Computed values

When Ca4HfO6 (space group R-3c) is calculated with DFT-r2SCAN, the volume is 13.6 Å³ per atom.
We ran DFT-r2SCAN on monoclinic GaNi₂Co₃ (space group #12) and found that its density is 9.07 g/cm³, its energy above competing phases is 86 meV/atom, its cohesive energy is 4.47 eV/atom and its states at Fermi level is 0.68 per eV per atom.
We ran DFT-r2SCAN on a hexagonal CuSb(112̄1) slab (space group #194) and found that its surface energy is 0.62 J/m².
We ran DFT-HSE06 on rhombohedral ordered In₁.₅Ga₀.₅O₃ (space group #146) and found that its computed least direct gap is 3.13 eV, its computed band gap with spin-orbit coupling is 3.06 eV, its density is 7.16 g/cm³ and its energy above competing phases is 53 meV/atom.
We ran DFT-HSE06 on YAlS3 (space group C2/c) and found that its computed band gap is 3.35 eV.
We ran DFT-r2SCAN on an orthorhombic SnNi₂Sb(101) slab (space group #59) (remark: on (101), nearest to Ni) and found that its barrier to splitting gaseous H2 in r2SCAN is 0.21 eV.
When PbHg6In8Te20 (space group I-4) is calculated with r2SCAN+rVV10, the bulk modulus is 29 GPa.
We ran DFT-r2SCAN on orthorhombic barium ruthenium trioxide (BaRuO₃) (space group #31) and found that its shear modulus is 38 GPa and its Young's modulus is 98 GPa.